Mg5In4Al (space group P4/mmm), (110) surface, 6.8 Å film / hybrid DFT (HSE06) / average DOS within approximately ±0.2 eV of the Fermi level 0.402 states/eV per atom
Cl2MnO2Sn2, sulfur on the chlorine site in a sheet, 1 in 10 / hybrid DFT (HSE06) (remark: not the ground state; doubtful: the step to a band edge, which was taken from another method's bands, may not hold here) / calculated max. energy gap near E_F 2.198 eV
orthorhombic titanium tungsten molybdenum boride (Ti3WMo2B4) (space group Amm2, no. 38), neutral hydrogen interstitial, 30-atom cell, from the pure elements / DFT (r2SCAN) / formation energy E_f 0.0 eV
orthorhombic AlGa3N2P2 (space group Amm2, no. 38), mercury on the aluminum site, 1 in 4 / MACE-MPA-0+D3(BJ) (machine-learned potential) / ΔE_sub 3.1 eV
V3Ni2Ir (space group C2/m) / SevenNet-0 (machine-learned potential) / bulk modulus K 165 GPa
chalcopyrite copper indium diselenide (space group I-42d, no. 122), chlorine on the selenium site, 1 in 16 / r²SCAN+D3(BJ) (remark: doubtful: it includes the strain energy of another functional's geometry) / ΔE_sub 0.8 eV
wurtzite-stannite Cu2MgSe4Si / HSEsol / calculated max. energy gap near E_F 2.022 eV / calculated energy gap between occupied and unoccupied states 2.022 eV
tetragonal yttrium neptunium antimonide (YNpSb2) (space group P4/mmm, no. 123) / PET-OMat-S (machine-learned potential) / average volume per atom 30 A^3/atom
tetragonal Ta3Mo intermetallic (space group P4/nmm, no. 129) / r²SCAN+SOC / average DOS within approximately ±0.4 eV of the Fermi level 1.066 states/eV per atom
orthorhombic MoSeTe3W (space group Pmn21, no. 31), 2D form, 1 layer / rVV10 / heat of formation -0.1 eV/atom
cubic RuFeRhGa intermetallic (space group F-43m, no. 216) / DFT (LDA) / average DOS within approximately ±0.2 eV of the Fermi level 0.689 states/eV per atom / mean Fermi velocity ⟨v_F⟩ 2.902 10⁵ m/s / spin polarisation in the vicinity of the Fermi level 49.10 % / largest atomic spin magnetic moment 2.889 μB
monoclinic Al3ScSe4Te2 (space group C2, no. 5) / rVV10 / direction-averaged hole mass m_h (harmonic mean) 0.330 m_e
cubic barium disilicide, neutral silver interstitial, 48-atom cell / rev-vdW-DF2 / calculated energy gap between occupied and unoccupied states 0.000 eV
tetragonal CdNaPS4 (space group I-4, no. 82) / DFT-PBEsol / heat of formation -0.6 eV/atom
triclinic cobalt rhodium zinc boride (Co7RhZn4B4) (space group P1, no. 1) / DFT (r2SCAN) / average volume per atom 10 A^3/atom
monoclinic BaSr4Ca8 intermetallic (space group C2/m, no. 12), (110)-oriented surface, 10.3 Å film / DFT (r2SCAN) / average DOS within approximately ±0.2 eV of the Fermi level 1.320 states/eV per atom